Crystal	Space group	Method	Energy of formation [eV/atom]
NbHf₃N₄	Pmmm, no. 47	BLYP	-1.49